DFT results

## Zn3Ni4Sb2O12 (C2/c)
r²SCAN+U results
magnetic moment per atom: 0.00 Bohr magnetons per atom

## D8m pentamolybdenum trisilicide
r²SCAN+rVV10 results
magnetic moment per atom: 0.00 Bohr magnetons per atom

## ZnCrF5 (C2/c)
r²SCAN+U results
remark: the magnetic order is undecided
magnetic moment per atom: 0.43 Bohr magnetons per atom

## NaScRh2 (Fm-3m)
DFT (r2SCAN) results
magnetic moment per atom: 0.00 Bohr magnetons per atom

## lithium titanyl arsenate (Pnma)
hybrid DFT (HSE06) results
magnetic moment per atom: 0.00 Bohr magnetons per atom

## Sr2Ti3O8 (C2/m)
r²SCANh results
magnetic moment per atom: 0.00 Bohr magnetons per atom

## CaNiRuB2 (Fdd2)
DFT (r2SCAN) results
magnetic moment per atom: 0.00 Bohr magnetons per atom

## Pb2IClF2 (P4mm)
r²SCAN+rVV10 results
magnetic moment per atom: 0.00 Bohr magnetons per atom